Calculations on orthorhombic WMo5 (space group Cmmm) with DFT-r2SCAN yield a density of 11.71 g/cm³, a mean distance to the nearest neighbour of 2.729 Å, a lattice constant a of 4.463 Å, a lattice constant b of 9.471 Å, a lattice constant c of 4.453 Å and a mean distance from the W site to its 8 nearest neighbours of 2.732 Å.